A neutral Y vacancy in YCu<sub>6</sub>Ge<sub>2</sub> (yttrium copper germanide) (No. 123) (calculated in a cell of 36 atoms) was studied in r²SCAN, where its DOS near E<sub>F</sub> (about ±0.4 eV) equals 0.320 states/eV per atom.
Sc2FeZnC (C2/m) was studied in SevenNet-l3i5 (machine-learned potential), where its volume equals 15.5 Å³/atom.
Within PET-OMat-S (machine-learned potential), a (001)-oriented surface of intermetallic NiAu<sub>2</sub>Sn<sub>4</sub> (No. 12) (thickness t = 5.8 Å) is found to have a surface energy σ of 0.62 J/m2.
A (11-20)-oriented surface of intermetallic IrCu<sub>3</sub> (No. 166) (thickness t = 6.5 Å) was studied in HSE, where its calculated electronic band gap equals 0.00 eV.
Within r²SCAN, a (001)-oriented surface of cadmium diarsenide (CdAs<sub>2</sub>) (No. 92) (thickness t = 5.1 Å) is found to have a VBM depth below vacuum of 4.82 eV.
A sheet of PdSeICl (P-1) (2 layers) was studied in r²SCAN+rVV10, where its average nearest-neighbor distance equals 2.449 Å.
Within r²SCAN, a substitutional Ba impurity at the Ac site in AcLi<sub>2</sub>BS<sub>4</sub> (No. 121) (1-in-4 replacement) is found to have an a of 6.385 Å, a c lattice constant of 7.555 Å, a mean dopant-site bond length (CN = 8) of 3.182 Å and a relative change in mean atomic volume of 1.423 %.
Within HSE, a (010)-oriented surface of AgGeSiP<sub>3</sub> (No. 8) (thickness t = 7.5 Å) is found to have a VBM depth below vacuum of 5.68 eV.
The (010) surface of CdHg4ZnS6 (Cm) (12.2 Å film) was studied in HSE, where its average nearest-neighbor distance equals 2.441 Å, its film thickness (nucleus to nucleus) equals 10.75 Å and its smallest interatomic separation equals 2.328 Å.
intermetallic La<sub>3</sub>NiCu<sub>3</sub> (No. 2) was studied in mBEEF, where its DOS near E<sub>F</sub> (about ±0.4 eV) equals 0.727 states/eV per atom.
Within r²SCAN, a substitutional Cd impurity at the Al site in intermetallic RuCuAl<sub>2</sub> (No. 225) (1-in-16 replacement) is found to have an a of 5.964 Å, a mean dopant-site bond length (CN = 8) of 2.664 Å and a relative change in mean atomic volume of 1.472 %.
A neutral La-on-Mn antisite defect in intermetallic La<sub>2</sub>MnIr<sub>3</sub> (No. 166) (relative to the pure elements, supercell of 24 atoms) was studied in r²SCAN+rVV10, where its E<sub>f</sub> equals 1.22 eV.